compound	space group	case	functional	remark	energy of substitution [eV]
AlGa5N6	P3m1, trigonal	P substitutional on N (site 2 of 6), 1 in 24	PBE	doubtful: it includes the strain energy of another functional's geometry	2.12